Simulation summary

Within HSE06 ΔSCF, a Ga atom (bonded to 4 O at 1.85 to 1.87 Å; 3.8 Å from the defect's centre; 1.8 Å into the amorphous InGaZn4O7 from the interface) at an O vacancy with added 2 H (charge +4; 2.0 Å into the amorphous InGaZn4O7 from the interface) in a stack of a-HfO2 on a-InGaZn4O7 (remark: atoms' shifts narrowly missed their lab check; one small model of the interface; includes a wider rearrangement of the stack; the passivant doesn't stay bonded at the defect) is found to have a core-level Ga 2p binding-energy shift (relative to the mean line inside the amorphous InGaZn4O7 without the defect) of 0.64 eV.

Within HSE, Ge on Si's site next to Hf on Si's site in beta-Si3N4 (P63/m) (charge -1, spin 1/2, about C1 symmetry, nucleus: Si with 4 N at 1.65 to 1.75 Å, 3.06 Å from the atom with the most spin) (remark: this charge is never the stable one) is found to have a net spin on the atom (in its Voronoi cell) of 0.014 electrons, a net s spin on the atom (in its PAW sphere) of 0.006 electrons, a net p spin on the atom (in its PAW sphere) of 0.008 electrons and a net d spin on the atom (in its PAW sphere) of 0.001 electrons.

Within r²SCAN, Ta in solid solution in VN (P-6m2) (rich limits set by the pure elements or spontaneous vacancies, ignoring other compounds) (remark: not checked against measurements; this route is in doubt) is found to have an equilibrium activation energy of diffusion as an interstitial, from its most stable site (V-rich) of 12.69 eV and an equilibrium activation energy of diffusion as an interstitial, from its most stable site (N-rich) of 15.40 eV.

the gas-phase ligand exchange Sc(Me-amd)Cp2 + Si2H6 → ScHCp2 + CH3NC(CH3)N(CH3)SiH2SiH3 (Me-amd: N,N'-dimethylacetamidinate) was studied in ωB97X-D3(BJ), where its reaction entropy at 298 K and 1 bar equals 12.9 J/(mol K) and its zero-point contribution to the reaction enthalpy equals 0.8 kJ/mol.

Within r²SCAN+rVV10//rev-vdW-DF2, the reaction AlH3(N(CH3)3)* → AlH2(N(CH3)3)* + H* on Al-terminated RuAl(100) precovered with 1.9 chd per nm² (1.61 nm² cell, chd: 1,3-cyclohexadiene) (remark: the same calculation in rev-vdW-DF2 missed its lab check on clean surfaces' barriers) is found to have an activation barrier from the adsorbed reactant of 0.87 eV and an energy of the transition state relative to the gas-phase reactant of -1.65 eV.

The ligand transfer F* + SiHCl(CH3)2 → H* + SiFCl(CH3)2, which hands H to a top Zr atom (originally bonded to 6 F) on β-ZrF4 (100) surface (1.54 nm² cell) was studied in ωB97M-V//r²SCAN+rVV10 (remark: not checked against measurements), where its adsorption energy before reaction (negative if bound) equals -0.67 eV, its reaction energy (from the separated reactants to the separated products) equals 0.95 eV, its reaction energy (from the separated reactants to the adsorbed products, before desorption) equals -0.21 eV and its desorption energy of the gaseous product equals 1.16 eV.

planar-constrained hexagonal h-AlN with 16.7% of the cations replaced by Mg and 16.7% by Si (clamped to the wurtzite phase's (0001) plane at -2% biaxial strain, one quasi-random Al32Mg8Si8N48 cell) was studied in GGA-PBEsol (remark: not checked against measurements), where its lattice constant a equals 3.063 Å and its lattice constant c equals 4.628 Å.

the surface reaction IrO(ads) → Ir(ads) + O(ads) on Ir(100) was studied in optB88-vdW//rev-vdW-DF2 (remark: this method puts whole depositions too far uphill), where its reaction energy (each species adsorbed separately) equals 0.85 eV.

Within r²SCAN, Ni at the (21-31) twin boundary in hcp Ru (substituting for Ru, 1.07 solute atoms per nm²) is found to have a shortest Ni-Ru distance of 2.36 Å, a Bader charge of the Ni solute of -0.02 e and an expansion normal to the boundary, relative to the clean one of -0.04 Å.

An O atom (neighbours Zn at 1.97 Å (which has 4 O), Zn at 1.98 Å (3 O), Zn at 2.03 Å (4 O), In at 2.14 Å (3 O); 3.14 Å from the defect) at an O vacancy holding one H (charge 0; as H on metal; the missing O was bonded to 4 Zn; nearest metals Zn at 1.8 Å, Zn at 2.2 Å, Zn at 2.8 Å, Zn at 2.9 Å and In at 3.4 Å) in amorphous In-Ga-Zn-O (In:Ga:Zn = 1:3:6) was studied in LAK on r²SCAN geometries (remark: not checked against measurements; a learned potential made the glass; it may ionize in a larger cell; this form is never the stable one in HSE06), where its isotropic ¹⁷O hyperfine coupling equals -121 MHz, its principal ¹⁷O hyperfine value (smallest in size) equals -106 MHz, its principal ¹⁷O hyperfine value (middle in size) equals -106 MHz and its principal ¹⁷O hyperfine value (largest in size) equals -150 MHz.

Within PBEsol ΔSCF on r²SCAN+rVV10 geometries, a surface Ta atom (bonded to H and 3 N; level with the adsorbate-free surface's top heavy atom) beside reacted MeOH (split into CH3O (on Ta) and H (on Ta)) on bare θ-TaN(0001), ending in Ta (coverage 1.12 per nm²) (remark: its lab check passed, but had no case like this; the surface is metastable, as it has a lower form; its calibration, in a metal, may not carry over; other products may be lower) is found to have a core-level Ta 4f7/2 binding energy (from the Fermi level, calibrated to one measured line) of 22.53 eV.

Pt_Mg in rock salt MgO (net spin 1 μB at charge -1 and 0 μB at charge -2) was studied in DD-r²SCAN (remark: such values missed their lab check), where its vertical photoionization energy (electron release from charge -2) equals 4.45 eV and its vertical emission energy if radiative (hole capture at charge -2) equals 4.17 eV.